fluorite PtAl2(110) under a thin melt-quenched TiN layer, 45 atoms/nm² layer, averaged over 2 samples, 148 Å² surface cell by r2SCAN meta-GGA (remark: not checked against measurements; a learned potential made the layer; so thin a layer can crystallize, which makes the result depend on the cell) -> share of surface-reflected electrons that conserve k∥ 0.29, fraction of electron reflection that is interband 0.53